Calculated properties

formula, symmetry, case, method, remark, result
reaction CNH2* → NH2* + C* on Mo/Si-terminated tetragonal MoSi2(110), -, -, r2SCAN+rVV10//rev-vdW-DF2, the same calculation in rev-vdW-DF2 missed its lab check, "E_TS − E_IS, with the adsorbed reactant as initial state 1.40 eV"
TiC, Fm-3m, "P trapped at a vacancy of C, P next to 6 Ti, including the vacancy's formation, P taken from PH3 with release of H2, removed C referred to the pure element", r2SCAN, not checked against measurements, heat of solution without zero-point correction 1.08 eV; E_sol (with ZPE) 0.92 eV